r2SCAN+rVV10 gives the reaction MoCp2H2 → C10H11Mo* + H* (by C-H scission; MoCp2H2 = bis(cyclopentadienyl)dihydridomolybdenum) on Ru(0001) (clean surface) (1.01 nm² supercell) (remark: not checked against measurements) a reaction energy from the separated reactants to the adsorbed products of -4.02 eV.
DFT-r2SCAN predicts that an In atom (neighbours O at 2.09, 2.11, 2.12 and 2.17 Å; nearest metal In at 3.16 Å; 2.32 Å from the defect) with the most spin in its sphere at an O vacancy (charge +1; the missing O was bonded to 3 In and 1 Zn; nearest metals In at 2.2 Å, In at 2.3 Å, Zn at 2.6 Å, In at 2.6 Å and Ga at 3.3 Å) in amorphous phase of In-Ga-Zn-O with 4:1:1 cation stoichiometry (remark: a learned potential made the glass; it may ionize in a larger cell; this form is never the stable one in HSE06) has a s-like net spin within the atom's PAW radius of 0.068 electrons, a p-projected spin density integrated over the atomic PAW sphere of 0.033 electrons and a d spin density integrated over the atom's PAW sphere of 0.006 electrons.
r2SCAN+rVV10 gives a 5-atom W cluster on TiN(111), with a full layer of O in the places of the next N, and H on one O in three (energetically best arrangement flat on the substrate) (remark: an idealized termination; the flat form isn't level) a d<sub>min</sub>(W-W) in the cluster of 2.33 Å, a shortest adsorbate–O(surface) distance of 1.97 Å, a sum of the Bader charges of the cluster atoms of 1.75 e, a total Hirshfeld spin moment of the cluster of 0.6 Bohr magnetons and a cluster–support adhesion energy, E<sub>adh</sub> (gas-phase cluster fixed in the adsorbed geometry as reference, positive for binding) of 6.35 eV.
DFT-HSE06 predicts that substitutional technetium on the gallium site in β-gallium(III) oxide (C2/m, monoclinic) (Ga site with O coordination number 4 and average bond distance 1.84 Å, supercell moment 1 μB for charge +3, 2 μB for charge +2, metastable atomic arrangement for charge +2) (remark: the host also self-traps holes; such barriers missed their lab check, and real ones can be far lower) has a classical h⁺ capture barrier (CCD curve crossing, q<sub>initial</sub> = +2) of 0.00 eV and a ΔE<sub>b</sub> for h⁺ capture (Marcus), initial charge state +2 of 0.00 eV.
ωB97M-V//r2SCAN+rVV10 predicts that the reaction Li(hfac)* → Li vacancy + Li(hfac)(g) at a top Li atom (originally bonded to 5 F) on LiF(100) (1.18 nm² surface cell) (remark: not checked against measurements) has an etch product desorption energy of 2.35 eV.
ωB97M-V/SMD//B3LYP-D4 predicts that the first intermediate in the aqueous cleavage of the B-O bond of B(OH)F-OSi(OH)3 (a cluster model of borosilicate glass) by H3PO4 (3 further explicit waters, etchant at 1 mol/L, associative path; at this point: adduct) has a Wiberg bond index (WBI) for the B-O bond to the departing group of 0.83, an intrinsic atomic orbital (IAO) charge on the B center of 0.96 e and an IAO charge q(O) of the leaving atom of -0.90 e.
PBEsol on HSE06 geometries gives C on Si's site next to interstitial H in zinc-blende SiGe (F-43m) (an ordered alloy, charge 0, spin 1/2, about C3v symmetry, nucleus: Ge with 4 Si at 2.40 to 2.41 Å, 3.92 Å from the atom with the most spin, mean of 6 alike) (remark: the isotropic part lacks core polarization) an a<sub>iso</sub>(⁷³Ge) of -3.00 MHz and an anisotropic ⁷³Ge hyperfine coupling constant b (A∥ = a + 2b) of -0.18 MHz.
DFT-r2SCAN predicts that P63mc GaN containing 1.2×10²¹ cm⁻³ of O_N substitutional defects (2.78% of N sites) (neutral dopants on a regular lattice, r2SCAN cell of the dopant-free crystal, SOC off) (remark: not checked against measurements) has a Fermi level referenced to the CBM in the charged, jellium-compensated undoped cell with as many conduction electrons of 1.343 eV.
HISS + transition-state theory with r2SCAN prefactors gives oxygen vacancy (V_O) in amorphous indium gallium zinc oxide with In:Ga:Zn = 1:1:4 (156-atom cell, configuration 1) (remark: a learned potential made the glass; not checked against measurements) a log10 D (cm²/s) at 100 °C, q = +2 of -26.8, a log10 D (cm²/s) at 200 °C, q = +2 of -21.5, a log10 D (cm²/s) at 300 °C, q = +2 of -18.0 and a log10 D (cm²/s) at 400 °C, q = +2 of -15.6.
DFT-HSE06 gives a silicon vacancy close to the Si(001)/Si<sub>3</sub>N<sub>4</sub> interface (9.3 Å on the Si side of interface 2, site bonded to 4 Si atoms) (remark: one site in one model; a nearby site is lower; a lower state of another sort isn't counted; the defect moves or rebonds away from this site; this method missed its lab check) an effective electron correlation energy, U_eff, of the defect in charge state 0 of 0.57 eV and an effective electron correlation energy, U_eff, of the defect in charge state -1 of 0.23 eV.
ωB97M(2)//PBE0-D3(BJ) predicts that the gas-phase reaction BH2(NiPr2) → BH2 + NiPr2 (remark: not checked against measurements) has a bond dissociation energy at 298 K (as an enthalpy) of 552.0 kJ/mol.
DFT-r2SCAN gives a molecule of O<sub>2</sub> occupying an interstice of a low-density amorphous InGaZnO<sub>4</sub> network (mass density 5.24 g/cm³) (charge -2, as a peroxide ion, with O bonded to Ga at 1.93 Å, Zn at 2.10 Å, and O bonded to Zn at 2.02 Å, Ga at 2.06 Å) (remark: a learned potential made the glass) a distance between the two bonded oxygen atoms of 1.471 Å, a highest defect-mode frequency in the harmonic, fixed-host approximation of 888 cm^-1 and an average net Bader charge on that O of -0.72 e.